{"formula": "In₃YMg₂", "sg": "C2/m", "xc": "HISS", "density of states within about 0.4 eV of the Fermi level [states/eV per atom]": 0.327}